1. Mg$_{3}$Sc$_{2}$Ru (P4/mmm): MACE-MPA-0 (machine-learned potential) Voigt–Reuss–Hill shear modulus 29.83 GPa, VRH-averaged elastic modulus E 74.98 GPa, C$_{11}$ 127.5 GPa, C$_{12}$ 23.85 GPa, C$_{13}$ 38.87 GPa, C$_{33}$ 48.60 GPa
2. CsNa$_{2}$TaS$_{4}$ (I-42m): GGA-PBEsol Voigt–Reuss–Hill shear modulus 8.33 GPa, VRH-averaged elastic modulus E 22.21 GPa, C$_{11}$ 45.10 GPa, C$_{12}$ 18.85 GPa, C$_{13}$ 12.67 GPa, C$_{33}$ 28.25 GPa
3. CsRbLi$_{4}$As$_{2}$ (Pmm2): GGA-PBEsol Voigt–Reuss–Hill shear modulus 11.87 GPa, VRH-averaged elastic modulus E 29.72 GPa, VRH Poisson's ratio 0.252, polycrystalline longitudinal sound velocity 3.338 km s⁻¹, transverse wave speed c$_{T}$ in a polycrystalline solid 1.921 km s⁻¹, Θ$_{D}$ (elastic) 215.6 K
4. Ta$_{3}$MoSi$_{2}$ (Cmmm): PET-OMAD-S (machine-learned potential) Voigt–Reuss–Hill shear modulus 51.48 GPa, VRH-averaged elastic modulus E 142.6 GPa, VRH Poisson's ratio 0.385, polycrystalline longitudinal sound velocity 4.729 km s⁻¹, transverse wave speed c$_{T}$ in a polycrystalline solid 2.044 km s⁻¹, Θ$_{D}$ (elastic) 275.1 K
5. BaCoNiAs$_{2}$ (I-4m2): SevenNet-0 (machine-learned potential) Voigt–Reuss–Hill shear modulus 20.69 GPa, VRH-averaged elastic modulus E 56.43 GPa, C$_{11}$ 111.9 GPa, C$_{12}$ 43.89 GPa, C$_{13}$ 60.28 GPa, C$_{33}$ 74.64 GPa
6. K4SSe (P4/mmm): PET-OMat-S (machine-learned potential) Voigt–Reuss–Hill shear modulus 8.23 GPa, VRH-averaged elastic modulus E 21.41 GPa, C$_{11}$ 27.58 GPa, C$_{12}$ 14.22 GPa, C$_{13}$ 11.40 GPa, C$_{33}$ 31.80 GPa
7. In5AsSb4 (Imm2): PET-OMAD-S+D3(BJ) (machine-learned potential) Voigt–Reuss–Hill shear modulus 21.18 GPa, VRH-averaged elastic modulus E 55.50 GPa, VRH Poisson's ratio 0.310, empirically estimated Vickers hardness 3.199 GPa, polycrystalline longitudinal sound velocity 3.616 km s⁻¹, transverse wave speed c$_{T}$ in a polycrystalline solid 1.897 km s⁻¹
8. In$_{4}$AlN$_{5}$ (R3m): GGA-PBEsol Voigt–Reuss–Hill shear modulus 57.82 GPa, VRH-averaged elastic modulus E 153.1 GPa, C$_{11}$ 235.4 GPa, C$_{12}$ 101.6 GPa, C$_{13}$ 87.26 GPa, C$_{33}$ 282.0 GPa
9. copper gallium sulfide (CuGaS$_{2}$) (Cc): PET-OMAD-S (machine-learned potential) Voigt–Reuss–Hill shear modulus 34.09 GPa, VRH-averaged elastic modulus E 89.99 GPa, VRH Poisson's ratio 0.320, polycrystalline longitudinal sound velocity 5.356 km s⁻¹, transverse wave speed c$_{T}$ in a polycrystalline solid 2.757 km s⁻¹, Θ$_{D}$ (elastic) 349.0 K [measured: CuGaS2 (I-42d): Debye temperature = 356 K (single crystal)]
10. LaPtP (P-6m2): PET-OMAD-S (machine-learned potential) Voigt–Reuss–Hill shear modulus 54.46 GPa, VRH-averaged elastic modulus E 142.6 GPa, C$_{11}$ 229.5 GPa, C$_{12}$ 113.1 GPa, C$_{13}$ 80.58 GPa, C$_{33}$ 151.8 GPa
11. V3Mo2 (I4/mmm): PET-OMAD-S (machine-learned potential) Voigt–Reuss–Hill shear modulus 39.21 GPa, VRH-averaged elastic modulus E 110.5 GPa, C$_{11}$ 309.7 GPa, C$_{12}$ 145.1 GPa, C$_{13}$ 149.0 GPa, C$_{33}$ 311.9 GPa
12. TiNbCu$_{3}$Al$_{3}$ (P4mm): PET-OMAD-S (machine-learned potential) Voigt–Reuss–Hill shear modulus 55.60 GPa, VRH-averaged elastic modulus E 144.7 GPa, C$_{11}$ 180.9 GPa, C$_{12}$ 96.38 GPa, C$_{13}$ 91.36 GPa, C$_{33}$ 172.4 GPa
13. kesterite copper zinc germanium selenide: PET-OMat-S (machine-learned potential) Voigt–Reuss–Hill shear modulus 27.87 GPa, VRH-averaged elastic modulus E 72.52 GPa, C$_{11}$ 84.17 GPa, C$_{12}$ 49.52 GPa, C$_{13}$ 48.94 GPa, C$_{33}$ 83.83 GPa
14. Sc$_{3}$Ir$_{3}$Rh$_{3}$AlGa$_{2}$ (Imm2): MACE-MPA-0 (machine-learned potential) Voigt–Reuss–Hill shear modulus 77.07 GPa, VRH-averaged elastic modulus E 203.7 GPa, highest Γ-point phonon frequency of the simulation cell 317.9 cm^-1, enthalpy of mixing ΔH$_{mix}$ from the F-43m end members ScIrRhGa and ScIrRhAl -1.119 meV atom⁻¹, VRH Poisson's ratio 0.321, polycrystalline longitudinal sound velocity 5.208 km s⁻¹
15. CsAuClF$_{2}$ (C2/m): PET-MAD-S 1.6 (machine-learned potential) Voigt–Reuss–Hill shear modulus 4.33 GPa, VRH-averaged elastic modulus E 11.64 GPa, VRH Poisson's ratio 0.343, polycrystalline longitudinal sound velocity 1.910 km s⁻¹, transverse wave speed c$_{T}$ in a polycrystalline solid 0.934 km s⁻¹, Θ$_{D}$ (elastic) 104.2 K
16. Li$_{4}$Si$_{2}$SeS$_{5}$ (P1): GGA-PBEsol Voigt–Reuss–Hill shear modulus 15.29 GPa, VRH-averaged elastic modulus E 40.15 GPa, highest Γ-point phonon frequency of the simulation cell 582.8 cm^-1, enthalpy of mixing ΔH$_{mix}$ from the Cc end members Li$_{2}$SiSe$_{3}$ and Li$_{2}$SiS$_{3}$ -3.066 meV atom⁻¹, VRH Poisson's ratio 0.313, polycrystalline longitudinal sound velocity 4.981 km s⁻¹